First-principles data

Within SCAN+rVV10, zirconium telluride (ZrTe2) (P6_3mc, no. 186) is found to have an electronic DOS in a window of about ±0.2 eV centered on the Fermi energy of 0.271 states/eV per atom.
Fe2PdAl2B2 (Cmmm) (-2.4% biaxial strain in the (001) plane, other dimensions held) was studied in HSE, where its electronic DOS in a window of about ±0.2 eV centered on the Fermi energy equals 0.211 states/eV per atom, its spin polarization near EF equals -7.41 % and its largest local spin magnetic moment μ_spin equals 1.937 μB.